Calculated properties

crystal  space group  theory  result
Ta2WAu2C2  R3m  r2SCAN  total magnetic moment per atom 0.00 μB/atom
CsNi12AlTi2O18  C2/m  r2SCAN+U  G-modulus 31 GPa; tensile modulus 85 GPa
HfNb2O7  Pa-3  r2SCAN  cell volume per atom 19.4 Å^3/atom
Nb6Si7As5  P4mm  r2SCAN  G-modulus 108 GPa; tensile modulus 265 GPa
Be4BPS4  R3m  HSEsol  formation energy -0.99 eV per atom
MoIrPt2  C2/m  r2SCAN  cell volume per atom 14.9 Å^3/atom
Ba5Co5O13F  Cc  r2SCAN+U  computed smallest direct gap 0.92 eV
MgHf2N2Se2  R-3m  r2SCAN+rVV10  cell volume per atom 16.1 Å^3/atom
SrSiN2  P2_1/c  r2SCAN  mass density 4.33 g/cm3; E_compound − E_competing phases -90 meV per atom; E_coh per atom 5.40 eV per atom
Chevrel-phase Mo3Se4  -  r2SCAN+rVV10  total magnetic moment per atom 0.00 μB/atom
ilmenite-type ZnSnO3  R-3  r2SCAN  cell volume per atom 11.4 Å^3/atom
Al2SiCN2  Cmc21  the study of doping limits (r2SCAN, against HSE06's band edges)  p-type dopability limit above the valence band edge 0.69 eV; n-type doping limit below the CBM 0.80 eV; larger of the doping-limit offsets E_C − E_lim(n) and E_lim(p) − E_V 0.80 eV
Zr2CO  I41/amd  r2SCAN  cell volume per atom 12.6 Å^3/atom
SrPd7ClF15  R3  r2SCAN0  mass density 5.93 g/cm3; E_compound − E_competing phases 37 meV per atom
BiPt2Te3  P-3m1  r2SCAN  mass density 10.44 g/cm3; E_compound − E_competing phases 1 meV per atom; E_coh per atom 3.80 eV per atom; density of states at the Fermi level 0.43 per eV per atom
CaFeO2(10-14) surface  R-3m  RPBE  DFT-RPBE adsorption energy E_ad of molecularly adsorbed CO2 -0.39 eV